r²SCAN+U gives yttrium cobalt manganese fluoride (YCoMnF$_{7}$) [Pna2$_{1}$, orthorhombic] a cell volume per atom of 12.5 Å^3/atom.
r²SCAN+U gives indium vanadium oxide (InVO$_{3}$) [I2$_{1}$2$_{1}$2$_{1}$, orthorhombic] a cell volume per atom of 11.8 Å^3/atom.
r2SCAN predicts that lithium chromium nitride (Li$_{27}$Cr$_{4}$N$_{16}$) [Cm, monoclinic] has a cell volume per atom of 9.4 Å^3/atom.
r2SCAN gives B5 C2 [C2/c, monoclinic] a cell volume per atom of 6.8 Å^3/atom.
HSE06 gives copper nickel oxide (Cu$_{3}$NiO$_{5}$) [C2/c, monoclinic] a cell volume per atom of 10.4 Å^3/atom.
r2SCAN gives barium tin molybdenum nitride (Ba$_{2}$SnMo$_{2}$N$_{4}$) [Cmcm, orthorhombic] a cell volume per atom of 22.7 Å^3/atom.
r2SCAN predicts that zinc cobalt tantalum nitride (Zn$_{3}$CoTaN$_{4}$) [P2$_{1}$/c, monoclinic] has a cell volume per atom of 12.6 Å^3/atom.
r2SCAN gives rhenium manganese boride (ReMnB$_{4}$) [P$\bar{6}$m2, hexagonal] a cell volume per atom of 8.5 Å^3/atom.
r²SCAN+rVV10 predicts that Ti4CO2 [I4/mmm] has a cell volume per atom of 11.0 Å^3/atom.
r²SCAN+rVV10 gives chromium molybdenum telluride (Cr$_{2}$Mo$_{2}$Te$_{5}$) [P6$_{3}$/mmc, hexagonal] a cell volume per atom of 26.1 Å^3/atom.
r²SCAN+rVV10 gives SnGeSiS6 [P1] a cell volume per atom of 23.1 Å^3/atom.
r2SCAN gives molybdenum iron aluminum silicide (MoFe$_{3}$Al$_{6}$Si$_{2}$) [C222, orthorhombic] a cell volume per atom of 13.0 Å^3/atom.
HSE06 predicts that magnesium vanadium oxide (Mg$_{3}$VO$_{4}$) [Pm$\bar{3}$m, cubic] has a cell volume per atom of 9.5 Å^3/atom.
r²SCAN+U gives calcium magnesium vanadium oxide (CaMg$_{2}$VO$_{4}$) [R$\bar{3}$m, rhombohedral] a cell volume per atom of 10.6 Å^3/atom.
r2SCAN gives intermetallic Fe$_{2}$Pd$_{3}$CuAl$_{6}$ [P$\bar{3}$m1, trigonal] a cell volume per atom of 13.4 Å^3/atom.
r2SCAN gives intermetallic ScCuSn [F$\bar{4}$3m, cubic] a cell volume per atom of 19.8 Å^3/atom.